Computed values

Within r²SCAN with HSE06 band edges, the H interstitial (Hᵢ) in B₄CaS₇ (Pmn2₁) (in the growth that favours it most) is found to have a formation energy with Fermi level at valence band top (charge +1) of -0.05 eV and a formation energy with Fermi level at valence band top (charge -1) of 3.56 eV. Within r²SCAN+rVV10 with HSE06 band edges, a Se-on-S antisite (Se_S) in In₂S₂Se₂Zn (P1) (site 1a at 0.35 0.37 0.25, in the growth that favours it most) is found to have a formation energy with Fermi level at valence band top (charge 0) of -0.05 eV. A native Zr interstitial (Zrᵢ) in O₈P₂SrZr (P-1) (in the growth that favours it most) was studied in r²SCAN with HSE06 band edges, where its formation energy with Fermi level at valence band top (charge +4) equals -8.88 eV, its formation energy with Fermi level at valence band top (charge +3) equals -5.80 eV, its formation energy with Fermi level at valence band top (charge +2) equals -2.02 eV, its formation energy with Fermi level at valence band top (charge +1) equals 2.15 eV, its formation energy with Fermi level at valence band top (charge -1) equals 12.89 eV and its formation energy with Fermi level at valence band top (charge -2) equals 18.94 eV. Within r²SCAN with HSE06 band edges, La on Ba's site in BaTeO3 (P21/m) (in the growth that favours it most) is found to have a formation energy with Fermi level at valence band top (charge +2) of -1.51 eV, a formation energy with Fermi level at valence band top (charge +1) of -1.92 eV and a formation energy with Fermi level at valence band top (charge -1) of 4.71 eV.